Relaxed structures from a DFT study of Cu on Si's site at the Frank partial of interstitial type in Si (Fd-3m)

They can include metastable forms and reference structures, such as a clean host or a free molecule. Learned potentials proposed many of the starting structures, and made any amorphous part.

The defect in the dipole's cell (CuSi623, net moment 0.9 μB), relaxed in r2SCAN:
624
Lattice="20.0514 -20.3168 -0.0005 20.2121 20.3168 -0.0013 0 0 15.3992" pbc="T T T"
Si 25.357 -12.392 0.018
Si 18.653 -9.758 0.019
Si 14.121 -9.161 0.007
Si 20.903 -9.007 0.036
Si 14.141 -6.769 0.043
Si 25.571 6.789 0.033
Si 18.8 9.018 0.035
Si 25.584 9.182 -0.001
Si 21.048 9.769 0.014
Si 14.332 12.396 0.02
Si 25.375 -10.048 0.052
Si 27.661 -9.52 0.092
Si 27.661 -7.136 0.102
Si 20.937 -6.654 0.071
Si 29.922 -6.546 0.104
Si 23.22 -5.964 0.086
Si 16.377 -5.897 0.065
Si 29.966 -4.145 0.129
Si 23.281 -3.585 0.117
Si 16.393 -3.517 0.113
Si 25.581 -2.886 0.133
Si 11.803 -2.813 0.119
Si 18.674 -2.737 0.118
Si 21.053 2.749 0.114
Si 27.939 2.852 0.105
Si 23.333 3.528 0.1
Si 16.457 3.6 0.131
Si 23.338 5.91 0.056
Si 16.499 5.976 0.093
Si 9.776 6.558 0.126
Si 18.778 6.666 0.071
Si 12.041 7.138 0.112
Si 12.037 9.521 0.092
Si 14.323 10.052 0.054
Si 25.692 -0.468 0.206
Si 18.732 -0.366 0.18
Si 21.013 0.376 0.172
Si 14.169 2.892 0.161
Si 9.756 4.16 0.174
Si 28.022 0.358 0.321
Si 14.18 0.471 0.274
Si 11.915 -0.296 0.426
Si 31.451 1.397 1.44
Si 8.288 -1.338 1.475
Si 5.999 -1.135 1.602
Si 33.7 -1.128 1.686
Si 5.941 1.127 1.661
Si 33.703 1.146 1.681
Si 3.83 1.956 1.746
Si 37.773 1.976 1.738
Si 22.063 18.35 1.739
Si 19.714 -19.146 1.758
Si 17.548 -15.998 1.846
Si 6.382 -4.764 1.842
Si 8.501 -3.633 1.841
Si 35.813 -1.951 1.764
Si 22.123 16.009 1.838
Si 19.911 19.158 1.76
Si 24.111 -16.061 1.875
Si 19.745 -15.206 1.862
Si 26.44 -13.252 1.943
Si 13.093 -13.188 1.879
Si 19.751 -12.873 1.902
Si 15.272 -12.22 1.895
Si 21.986 -12.144 1.92
Si 15.282 -9.865 1.929
Si 10.812 -9.569 1.895
Si 17.51 -9.011 1.947
Si 10.859 -7.19 1.891
Si 33.336 -4.752 1.915
Si 35.628 -4.255 1.882
Si 31.224 3.671 1.866
Si 6.357 4.739 1.9
Si 33.315 4.808 1.855
Si 28.845 7.222 1.887
Si 22.198 9.029 1.941
Si 28.89 9.6 1.892
Si 24.425 9.89 1.921
Si 17.703 12.152 1.919
Si 24.43 12.248 1.887
Si 19.937 12.881 1.898
Si 26.613 13.227 1.867
Si 19.929 15.213 1.858
Si 28.741 -10.441 2.021
Si 22.014 -9.808 1.958
Si 24.291 -9.179 1.978
Si 31 -7.489 2.019
Si 24.32 -6.815 2.009
Si 17.531 -6.65 1.985
Si 26.602 -6.196 2.03
Si 12.983 -6.03 1.971
Si 19.796 -5.876 1.999
Si 12.973 -3.594 2.034
Si 19.836 -3.512 2.035
Si 22.131 -2.783 2.043
Si 15.236 -2.736 2.044
Si 24.499 2.749 2.025
Si 19.895 3.527 2.034
Si 26.75 3.618 2.014
Si 19.922 5.891 1.998
Si 26.729 6.054 1.962
Si 13.108 6.204 2.04
Si 22.185 6.667 1.977
Si 15.39 6.822 2.015
Si 8.694 7.495 2.036
Si 15.41 9.185 1.981
Si 17.685 9.816 1.957
Si 10.956 10.445 2.018
Si 13.257 13.244 1.954
Si 26.659 -3.788 2.057
Si 28.938 -3.133 2.091
Si 22.196 -0.407 2.08
Si 24.492 0.348 2.102
Si 17.585 0.42 2.111
Si 17.605 2.796 2.057
Si 10.79 3.153 2.134
Si 13.071 3.796 2.077
Si 15.314 -0.341 2.17
Si 28.903 -0.689 2.381
Si 10.871 0.715 2.427
Si 8.814 -0.068 3.339
Si 30.923 0.13 3.316
Si 5.017 -1.924 3.549
Si 32.551 -1.566 3.637
Si 7.136 1.595 3.585
Si 34.677 1.943 3.606
Si 20.736 -18.344 3.689
Si 2.859 -1.158 3.655
Si 36.822 -1.145 3.685
Si 2.824 1.156 3.67
Si 36.819 1.17 3.682
Si 18.91 18.351 3.696
Si 20.822 -16.001 3.783
Si 23.041 -15.264 3.803
Si 16.466 -15.225 3.781
Si 16.434 -12.902 3.817
Si 23.076 -12.949 3.843
Si 18.646 -12.096 3.832
Si 11.959 -10.225 3.822
Si 9.709 -6.537 3.805
Si 5.176 -4.213 3.758
Si 9.727 -4.146 3.79
Si 32.262 -3.861 3.825
Si 7.439 3.88 3.822
Si 29.975 4.184 3.788
Si 34.513 4.237 3.77
Si 29.989 6.57 3.805
Si 32.125 7.728 3.803
Si 25.582 9.184 3.849
Si 27.741 10.257 3.817
Si 21.05 12.11 3.826
Si 27.784 12.621 3.797
Si 23.261 12.922 3.808
Si 16.616 12.952 3.846
Si 23.22 15.243 3.769
Si 16.644 15.266 3.808
Si 18.859 16.008 3.783
Si 25.357 -12.392 3.868
Si 25.376 -10.047 3.902
Si 18.655 -9.755 3.869
Si 27.662 -9.519 3.942
Si 14.122 -9.161 3.857
Si 20.903 -9.007 3.886
Si 14.141 -6.769 3.893
Si 20.933 -6.655 3.921
Si 23.212 -5.967 3.936
Si 16.378 -5.896 3.913
Si 23.332 3.526 3.944
Si 23.337 5.909 3.904
Si 16.499 5.976 3.942
Si 18.778 6.666 3.92
Si 25.568 6.792 3.882
Si 18.8 9.017 3.885
Si 12.037 9.522 3.941
Si 21.048 9.769 3.863
Si 14.325 10.045 3.908
Si 14.338 12.387 3.876
Si 27.662 -7.135 3.953
Si 29.927 -6.55 3.959
Si 29.947 -4.149 3.995
Si 23.265 -3.591 3.969
Si 16.395 -3.516 3.96
Si 25.553 -2.882 3.987
Si 11.803 -2.813 3.969
Si 18.677 -2.737 3.964
Si 18.741 -0.366 4.018
Si 21.028 0.376 4.003
Si 21.053 2.749 3.96
Si 27.912 2.836 3.951
Si 14.169 2.891 4.01
Si 16.458 3.6 3.979
Si 9.754 4.16 4.024
Si 9.775 6.557 3.976
Si 12.04 7.138 3.961
Si 25.557 -0.458 4.089
Si 14.18 0.47 4.122
Si 27.815 0.315 4.215
Si 11.916 -0.297 4.274
Si 8.281 -1.338 5.326
Si 31.397 1.366 5.319
Si 5.991 -1.135 5.456
Si 5.93 1.127 5.517
Si 33.679 1.16 5.5
Si 19.744 -19.147 5.625
Si 35.839 -1.946 5.619
Si 33.735 -1.104 5.572
Si 3.815 1.953 5.605
Si 37.816 1.981 5.615
Si 22.069 18.349 5.594
Si 19.92 19.158 5.62
Si 24.108 -16.064 5.726
Si 17.558 -15.993 5.702
Si 19.752 -15.203 5.716
Si 13.084 -13.201 5.725
Si 15.266 -12.228 5.745
Si 10.812 -9.57 5.745
Si 10.86 -7.19 5.74
Si 6.38 -4.763 5.694
Si 33.331 -4.733 5.75
Si 35.626 -4.249 5.728
Si 8.5 -3.633 5.692
Si 31.193 3.661 5.692
Si 33.309 4.79 5.701
Si 28.84 7.224 5.736
Si 28.888 9.601 5.742
Si 24.428 12.25 5.737
Si 19.939 12.881 5.75
Si 26.611 13.228 5.717
Si 19.934 15.212 5.712
Si 22.127 16.008 5.691
Si 26.438 -13.253 5.793
Si 19.754 -12.872 5.754
Si 21.988 -12.144 5.771
Si 15.278 -9.871 5.779
Si 22.013 -9.808 5.808
Si 24.289 -9.182 5.829
Si 17.506 -9.016 5.797
Si 17.526 -6.654 5.835
Si 12.983 -6.03 5.821
Si 19.789 -5.88 5.849
Si 6.355 4.738 5.75
Si 19.921 5.89 5.847
Si 26.723 6.052 5.81
Si 22.183 6.666 5.825
Si 22.197 9.03 5.791
Si 15.413 9.181 5.833
Si 17.687 9.813 5.809
Si 24.423 9.893 5.771
Si 17.706 12.149 5.772
Si 13.254 13.256 5.795
Si 28.741 -10.442 5.871
Si 31.001 -7.493 5.872
Si 24.314 -6.818 5.859
Si 26.594 -6.2 5.88
Si 26.634 -3.792 5.907
Si 12.974 -3.594 5.883
Si 19.826 -3.517 5.886
Si 22.115 -2.787 5.896
Si 15.237 -2.736 5.893
Si 22.143 -0.41 5.947
Si 24.479 2.75 5.879
Si 17.604 2.795 5.905
Si 19.893 3.526 5.882
Si 26.737 3.613 5.863
Si 13.073 3.795 5.926
Si 13.11 6.202 5.888
Si 15.392 6.819 5.866
Si 8.693 7.494 5.886
Si 10.957 10.442 5.869
Si 28.911 -3.146 5.952
Si 15.317 -0.341 6.015
Si 17.589 0.419 5.954
Si 24.409 0.352 5.983
Si 10.792 3.152 5.983
Si 28.824 -0.705 6.221
Si 10.875 0.714 6.275
Si 8.818 -0.068 7.185
Si 30.857 0.088 7.167
Si 5.011 -1.924 7.405
Si 7.143 1.595 7.43
Si 34.645 1.945 7.449
Si 32.522 -1.578 7.48
Si 2.851 -1.159 7.517
Si 36.824 -1.143 7.548
Si 2.815 1.155 7.539
Si 36.794 1.172 7.525
Si 20.724 -18.347 7.57
Si 20.82 -16.004 7.64
Si 16.462 -15.229 7.632
Si 5.176 -4.213 7.61
Si 9.728 -4.146 7.639
Si 29.964 4.175 7.633
Si 34.505 4.238 7.622
Si 27.785 12.62 7.647
Si 23.22 15.244 7.623
Si 18.856 16.01 7.632
Si 18.911 18.353 7.555
Si 23.039 -15.266 7.655
Si 23.074 -12.951 7.695
Si 16.43 -12.906 7.667
Si 25.355 -12.394 7.719
Si 18.642 -12.099 7.682
Si 11.959 -10.23 7.672
Si 18.651 -9.758 7.719
Si 14.12 -9.164 7.707
Si 20.9 -9.01 7.736
Si 14.139 -6.771 7.743
Si 9.71 -6.537 7.655
Si 32.252 -3.873 7.67
Si 7.44 3.88 7.671
Si 29.987 6.566 7.65
Si 25.564 6.793 7.73
Si 32.124 7.721 7.653
Si 18.801 9.016 7.737
Si 25.58 9.185 7.698
Si 21.049 9.768 7.715
Si 27.74 10.256 7.666
Si 21.049 12.11 7.679
Si 14.336 12.395 7.72
Si 23.261 12.922 7.66
Si 16.615 12.955 7.694
Si 16.641 15.27 7.656
Si 25.373 -10.05 7.752
Si 27.659 -9.522 7.792
Si 27.657 -7.139 7.802
Si 20.928 -6.659 7.771
Si 29.922 -6.558 7.81
Si 23.207 -5.971 7.787
Si 16.375 -5.899 7.764
Si 29.938 -4.159 7.845
Si 23.252 -3.595 7.82
Si 16.391 -3.518 7.812
Si 25.537 -2.887 7.84
Si 11.804 -2.813 7.819
Si 18.671 -2.739 7.816
Si 21.043 2.749 7.812
Si 27.897 2.83 7.798
Si 23.319 3.531 7.797
Si 16.459 3.598 7.83
Si 23.332 5.912 7.755
Si 16.5 5.973 7.793
Si 9.776 6.557 7.825
Si 18.779 6.664 7.771
Si 12.042 7.136 7.809
Si 12.039 9.518 7.789
Si 14.324 10.05 7.754
Si 25.523 -0.463 7.938
Si 18.72 -0.367 7.876
Si 20.995 0.376 7.866
Si 14.171 2.891 7.86
Si 9.755 4.159 7.873
Si 14.185 0.47 7.971
Si 11.92 -0.297 8.123
Si 27.779 0.306 8.067
Si 31.369 1.365 9.146
Si 8.289 -1.338 9.173
Si 6.001 -1.135 9.303
Si 33.647 1.158 9.347
Si 33.699 -1.106 9.427
Si 5.946 1.127 9.364
Si 19.686 -19.147 9.493
Si 6.382 -4.764 9.543
Si 8.502 -3.633 9.541
Si 35.81 -1.942 9.471
Si 3.835 1.955 9.452
Si 37.735 1.97 9.495
Si 31.183 3.658 9.535
Si 22.121 16.01 9.542
Si 22.051 18.352 9.455
Si 19.895 19.158 9.489
Si 24.112 -16.062 9.577
Si 17.542 -16.002 9.558
Si 19.74 -15.21 9.568
Si 26.44 -13.253 9.643
Si 13.081 -13.207 9.578
Si 19.746 -12.878 9.605
Si 15.262 -12.232 9.596
Si 21.982 -12.149 9.622
Si 15.275 -9.874 9.629
Si 10.811 -9.573 9.594
Si 17.503 -9.019 9.648
Si 10.859 -7.192 9.59
Si 33.329 -4.735 9.598
Si 35.622 -4.247 9.576
Si 6.357 4.738 9.6
Si 33.302 4.781 9.556
Si 28.84 7.217 9.585
Si 22.197 9.029 9.643
Si 28.888 9.597 9.59
Si 24.424 9.89 9.622
Si 17.702 12.153 9.624
Si 24.43 12.248 9.588
Si 19.936 12.883 9.601
Si 26.612 13.227 9.567
Si 13.253 13.254 9.643
Si 19.928 15.215 9.564
Si 28.741 -10.444 9.72
Si 22.009 -9.813 9.659
Si 24.285 -9.186 9.679
Si 31.003 -7.503 9.718
Si 24.309 -6.823 9.709
Si 17.524 -6.657 9.686
Si 26.59 -6.207 9.729
Si 12.982 -6.031 9.671
Si 19.787 -5.883 9.7
Si 12.973 -3.595 9.734
Si 19.823 -3.519 9.738
Si 15.236 -2.737 9.745
Si 24.47 2.749 9.728
Si 19.893 3.526 9.738
Si 26.724 3.617 9.709
Si 19.922 5.89 9.699
Si 26.719 6.053 9.657
Si 13.11 6.203 9.739
Si 22.184 6.666 9.68
Si 15.391 6.82 9.714
Si 8.694 7.493 9.735
Si 15.411 9.184 9.681
Si 17.686 9.816 9.659
Si 10.958 10.436 9.716
Si 26.627 -3.801 9.754
Si 28.902 -3.155 9.797
Si 22.111 -2.789 9.75
Si 22.13 -0.412 9.798
Si 17.585 0.419 9.814
Si 24.39 0.351 9.834
Si 17.604 2.795 9.759
Si 10.792 3.153 9.832
Si 13.073 3.795 9.776
Si 15.314 -0.342 9.871
Si 28.808 -0.712 10.047
Si 10.877 0.714 10.124
Si 8.822 -0.07 11.035
Si 30.82 0.106 11.001
Si 5.022 -1.925 11.25
Si 32.483 -1.57 11.346
Si 7.148 1.595 11.282
Si 20.739 -18.345 11.399
Si 2.865 -1.159 11.359
Si 36.757 -1.148 11.426
Si 2.828 1.155 11.374
Si 36.683 1.167 11.411
Si 34.489 1.898 11.379
Si 18.861 18.357 11.418
Si 20.822 -16.003 11.487
Si 23.04 -15.264 11.504
Si 16.44 -15.245 11.485
Si 23.075 -12.951 11.543
Si 16.417 -12.919 11.52
Si 18.632 -12.107 11.533
Si 11.959 -10.23 11.522
Si 9.71 -6.538 11.504
Si 5.177 -4.214 11.459
Si 9.729 -4.146 11.489
Si 32.252 -3.873 11.515
Si 7.441 3.881 11.521
Si 29.959 4.169 11.48
Si 34.478 4.207 11.485
Si 29.99 6.561 11.5
Si 32.122 7.721 11.503
Si 25.582 9.182 11.549
Si 27.742 10.253 11.516
Si 21.049 12.11 11.527
Si 27.786 12.619 11.496
Si 23.261 12.921 11.508
Si 16.609 12.959 11.546
Si 23.22 15.243 11.47
Si 16.632 15.276 11.51
Si 18.847 16.012 11.484
Si 25.355 -12.394 11.568
Si 25.373 -10.051 11.601
Si 18.647 -9.765 11.57
Si 27.659 -9.524 11.641
Si 14.119 -9.164 11.557
Si 20.896 -9.014 11.587
Si 27.659 -7.142 11.65
Si 14.14 -6.771 11.593
Si 20.927 -6.662 11.622
Si 23.206 -5.974 11.637
Si 16.375 -5.898 11.615
Si 27.889 2.834 11.636
Si 23.336 5.91 11.608
Si 16.499 5.976 11.643
Si 18.778 6.665 11.621
Si 25.569 6.79 11.584
Si 18.8 9.017 11.585
Si 12.038 9.519 11.641
Si 21.048 9.768 11.565
Si 14.323 10.049 11.603
Si 14.332 12.393 11.57
Si 29.925 -6.572 11.652
Si 29.944 -4.181 11.677
Si 23.255 -3.599 11.671
Si 16.392 -3.518 11.663
Si 25.542 -2.894 11.69
Si 11.803 -2.813 11.669
Si 18.673 -2.738 11.669
Si 18.73 -0.366 11.733
Si 21.011 0.376 11.73
Si 21.05 2.748 11.667
Si 14.169 2.892 11.711
Si 23.329 3.528 11.655
Si 16.458 3.6 11.681
Si 9.757 4.16 11.723
Si 9.776 6.558 11.675
Si 12.042 7.137 11.66
Si 25.512 -0.475 11.776
Si 14.181 0.471 11.824
Si 27.75 0.316 11.878
Si 11.918 -0.296 11.974
Si 8.29 -1.339 13.023
Si 31.047 1.246 13.115
Si 6.002 -1.136 13.152
Si 5.944 1.126 13.212
Si 19.717 -19.149 13.313
Si 35.703 -1.923 13.348
Si 33.397 1.12 13.28
Si 3.831 1.955 13.297
Si 37.777 1.971 13.301
Si 22.065 18.348 13.291
Si 19.915 19.156 13.316
Si 24.112 -16.062 13.425
Si 17.547 -16.002 13.401
Si 19.743 -15.206 13.414
Si 13.067 -13.22 13.43
Si 15.252 -12.239 13.446
Si 10.812 -9.571 13.444
Si 10.859 -7.191 13.439
Si 6.382 -4.765 13.392
Si 35.608 -4.239 13.429
Si 8.502 -3.634 13.391
Si 33.544 -1.142 13.374
Si 31.139 3.601 13.39
Si 6.358 4.738 13.45
Si 33.267 4.761 13.404
Si 28.848 7.217 13.437
Si 28.89 9.596 13.44
Si 24.43 12.248 13.437
Si 19.936 12.882 13.448
Si 26.613 13.226 13.416
Si 19.928 15.214 13.41
Si 22.122 16.007 13.389
Si 26.439 -13.253 13.492
Si 19.75 -12.874 13.452
Si 21.986 -12.144 13.47
Si 15.273 -9.878 13.479
Si 22.014 -9.808 13.508
Si 24.291 -9.179 13.528
Si 17.502 -9.02 13.497
Si 17.526 -6.656 13.535
Si 12.982 -6.03 13.521
Si 33.321 -4.739 13.452
Si 19.922 5.891 13.549
Si 26.73 6.05 13.51
Si 22.184 6.667 13.529
Si 22.198 9.029 13.492
Si 15.41 9.186 13.531
Si 17.685 9.815 13.507
Si 24.425 9.89 13.471
Si 17.702 12.151 13.47
Si 13.248 13.253 13.492
Si 28.74 -10.444 13.57
Si 30.997 -7.499 13.573
Si 24.322 -6.814 13.557
Si 26.606 -6.195 13.577
Si 19.79 -5.881 13.551
Si 26.669 -3.784 13.598
Si 12.973 -3.594 13.584
Si 19.829 -3.516 13.589
Si 28.957 -3.125 13.608
Si 22.122 -2.786 13.602
Si 15.236 -2.736 13.595
Si 24.495 2.746 13.584
Si 17.604 2.796 13.608
Si 19.894 3.526 13.588
Si 26.752 3.614 13.57
Si 13.072 3.796 13.626
Si 13.109 6.204 13.589
Si 15.39 6.822 13.565
Si 8.693 7.493 13.585
Si 10.956 10.439 13.568
Si 28.988 -0.655 13.728
Si 22.167 -0.41 13.661
Si 15.314 -0.341 13.721
Si 24.448 0.346 13.705
Si 17.584 0.42 13.664
Si 10.792 3.153 13.683
Si 10.875 0.715 13.975
Si 8.82 -0.069 14.886
Si 5.02 -1.925 15.098
Cu 30.64 0.112 15.098
Si 7.146 1.595 15.131
Si 34.579 1.922 15.126
Si 20.737 -18.344 15.24
Si 2.862 -1.159 15.205
Si 36.799 -1.148 15.233
Si 2.825 1.155 15.221
Si 36.748 1.168 15.201
Si 18.892 18.353 15.239
Si 20.822 -16.002 15.333
Si 16.446 -15.236 15.326
Si 5.176 -4.214 15.307
Si 9.728 -4.147 15.339
Si 32.284 -1.565 15.296
Si 34.488 4.221 15.315
Si 27.786 12.618 15.346
Si 23.22 15.243 15.319
Si 18.85 16.009 15.33
Si 23.041 -15.264 15.352
Si 16.425 -12.911 15.364
Si 23.076 -12.949 15.392
Si 18.639 -12.1 15.38
Si 11.96 -10.225 15.371
Si 9.71 -6.538 15.354
Si 32.291 -3.877 15.392
Si 7.441 3.881 15.371
Si 29.993 4.185 15.358
Si 29.998 6.57 15.357
Si 32.125 7.729 15.357
Si 27.743 10.253 15.366
Si 21.049 12.11 15.376
Si 23.261 12.921 15.358
Si 16.611 12.956 15.391
Si 16.633 15.271 15.351
